Computed values

| Compound | Symmetry | Case | Method | Remark | Result |
|---|---|---|---|---|---|
| ZrSSe/GaSe van der Waals bilayer in AbbA CaB stacking, upper ZrSSe layer with Se facing GaSe, S facing vacuum and Zr in between | - | site order bottom to top, uppercase = anion, coherently strained layers | rev-vdW-DF2 | not checked against measurements | energy of the valence band top measured from the vacuum level above -5.838 eV; vacuum-aligned CBM (top-side vacuum reference) -5.296 eV |
| gas-phase ligand exchange Nb((CH3)3CN)(N(CH3)2)3 + SiH(CH3)3 → NbH((CH3)3CN)(N(CH3)2)2 + Si(CH3)3(N(CH3)2) | - | - | ωB97X-D3(BJ) | - | length of the reacting Nb–N bond in the first reactant 2.00 angstrom; MBO(Nb–N) for the reacting bond in the first reactant 0.85; Hirshfeld atomic charge on niobium in reactant 1 0.78 e; internuclear distance of the reacting Si–H bond in the second reactant 1.49 angstrom; MBO of the reacting Si–H bond in reactant 2 0.94; Hirshfeld atomic charge q(Si) in the second reactant 0.36 e |
| a bilayer of SnSSe (S-Sn-Se from the bottom) on HfSe2 in AbC AcB stacking | - | sites lettered from the bottom, anions in capitals, strained to a common lattice | rev-vdW-DF2 with spin-orbit coupling | not checked against measurements; rough, as the gap is nearly or fully closed | Γ-point valence band edge referenced to the upper vacuum level -5.326 eV; projected weight of the highest-energy valence band state on layer 1 from the bottom 100 %; projected weight of the highest-energy valence band state on layer 2 from the bottom 0.00 %; M-valley conduction band edge E$_{c}$ relative to the vacuum level on the upper side -5.317 eV; projected weight of the lowest-energy conduction band state on layer 1 from the bottom 2 %; projected weight of the lowest-energy conduction band state on layer 2 from the bottom 98 % |
| adsorbed HI splitting into H* and I* on the Ni/Si-terminated NiSi (111) facet precovered with 6.0 I per nm² | - | surface cell area 1.16 nm² | optB88-vdW//rev-vdW-DF2 | the same calculation in rev-vdW-DF2 missed its lab check on clean surfaces' barriers; the clean surface was searched harder than the layer; the clean surface's value is doubtful | difference in gas-referenced transition-state energy between the covered and clean surfaces (covered − clean) 0.83 eV |
| grain-boundary diffusion of Cl in the fcc Ir Σ5 (001) twist boundary | - | - | PBEsol | the same calculation in r2SCAN missed its lab check | energy of substitutional Cl relative to the lowest-energy Cl configuration there 0.03 eV; excess energy of the Cl_Ir–V_Ir defect complex over the most favorable Cl state there 0.00 eV; energy difference between the Cl interstitial or interstitialcy and the most stable state of Cl there 1.74 eV |
| GaN(0001) with every outermost Ga singly capped (OH:H$_{2}$O = 3:1) | - | etch step *Ga + *OH + HCl(g) + H2O(g) → *Ga-Cl + H2O(g) + H2O(g) (HCl turning OH into H2O, with H2O as the proton's relay), 1.05 nm² surface cell | r2SCAN+rVV10 | not checked against measurements; a barrierless path may exist; a higher saddle may lie on the way; the polar slab has an unscreened field; the saddle may be that of another motion; the surface is metastable, as it has a lower form | maximum energy climb along the path through desorption, from any state to a later one 1.07 eV |
| free-standing (101)-oriented anatase TiO$_{2}$ film (I41/amd, 6 cation layers thick) | - | dopants in the second cation layer: 2 Nd for Ti and 1 O vacancy in a bare 2×1 cell of 39 Å² | PBEsol on r2SCAN+rVV10 geometries | the same calculation in r2SCAN+rVV10 missed its lab check; includes a move of the O vacancy to the surface | energy of segregation from the centre of the film (negative if favourable) -0.124 eV per Nd |
| gas-phase protolysis Cu(acac)2 + (CH3)3CNH2 → Cu((CH3)3CNH)(acac) + Hacac | - | Hacac: acetylacetone (enol), acac: acetylacetonate | ωB97X-D3(BJ) | - | Cu-N bond length in the first product (bond formed by the reaction) 1.80 angstrom; Mayer's bond order for the new copper-nitrogen bond in the first-listed product 1.07; Hirshfeld charge q(Cu) in the first product 0.51 e; H-O distance (new bond, second product) 1.01 angstrom; Mayer's bond order for the new hydrogen-oxygen bond in the second-listed product 0.86 |
| amorphous In-Ga oxide (In:Ga = 2:1) | - | In atom (bonded to 5 O; to 6 O without the defect; 1.78 Å from the defect) at an O vacancy (charge +2; the missing O was bonded to 3 In; nearest metals In at 1.8 Å, In at 2.1 Å, In at 2.5 Å, In at 3.3 Å and Ga at 3.3 Å) | r2SCAN | such values missed their lab check, which had only other elements; a learned potential made the glass; includes a lasting rearrangement of the glass | nuclear quadrupole interaction constant C_Q(¹¹⁵In) 117 MHz; η (EFG) 0.74 |
| restructured amorphous Si$_{3}$N$_{4}$ with fluorine and NH | - | recoil ejection of Si from the surface, momentum imparted along the outward normal to Si lying 1.73 Å below the uppermost atom and held to the surface by 4 Si-N bonds, 1.16 nm² surface cell at 0 K | r2SCAN | a learned potential made the glass | mean d_Si-N to the surface prior to the kick 1.73 angstrom; atoms-in-molecules (AIM) charge on the kicked Si before the impulse 3.04 e; pre-recoil average Bader net charge of the nitrogen atoms bonded to it -2.21 e |
| monoclinic ZrO2 | P21/c | Fe on Zr's site, net spin 5 μB at charge +1 and 4 μB at charge 0 | r2SCAN | the spin is unsure; the host also self-traps holes; such energies were too low in their lab check | vertical excitation energy from the VBM to the defect level, initial charge state +1 1.06 eV |
| amorphous In-Zn oxide (In:Zn = 1:2) | - | O atom (bonded to 4 Zn at 1.98 to 2.02 Å), defect-free, quenched sample 5 | LAK on r2SCAN geometries | such values missed their lab check; a learned potential made the glass | ¹⁷O C_Q -2.40 MHz |
| cubic gallium phosphide | - | point defect Au$_\text{Ga}$, charge -1, spin 1/2, about Cs symmetry, nucleus: P with 3 Ga at 2.31 to 2.35 Å and 1 Au at 2.40 Å, 3.85 Å from the atom with the most spin, mean of 2 alike | PBEsol on HSE06 geometries | - | ∫(ρ↑ − ρ↓) dV over the atom's Voronoi cell 0.077 electrons |
| O vacancy near the interface between monoclinic ZrO$_{2}$(001) and amorphous SiO$_{2}$, ZrO$_{2}$ on top | - | 3.5 Å into monoclinic ZrO$_{2}$ from interface 2, site bonded to 3 Zr | HSE06 | one site in one model; a nearby site is lower; a lower state of another sort isn't counted; this method missed its lab check | E$_{opt}$(+1→0) above the valence-band top of monoclinic ZrO$_{2}$ 5.03 eV; E$_{relax}$ after vertical transition (+1 → 0) 0.93 eV; E$_{opt}$(0→+1) above the valence-band top of monoclinic ZrO$_{2}$ 3.06 eV; E$_{relax}$ after vertical transition (0 → +1) 1.03 eV; 1D configuration coordinate offset ΔQ, charge states +1/0 2.9 amu^½ Å |
| low-cristobalite SiO$_{2}$(101) (single-silanol coverage: 4.9 nm⁻²) | - | band of the torsion of OH bonded to Ru (mixed with the torsion of OH bonded to Si; one mode per cell) at the reacting site after the step O-Ru(C5H5)* + H2O → O-Ru(OH)* + CpH (earlier: RuCp2 binds at O-H and loses Cp as CpH), cell area 1.6 nm² | PBEsol | not checked against measurements; the product may have lower forms; less sure, as it couples to atoms that were held | infrared band strength per cell for out-of-plane polarisation 11 km/mol |
| Si on Ga's site with added H near the interface of Al2O3 on GaN(0001) | - | distance from interface 1 3.5 Å, within GaN, (0001) Ga-face in contact with Al$_{2}$O$_{3}$ | TASK | one site in one model; one charge is only metastable; the passivant doesn't stay bonded at the defect; its depth differs with its charge; the same calculation in HSE06 missed its lab check | E(+2/+1) − E$_{V}$, with E$_{V}$ of GaN 3.60 eV |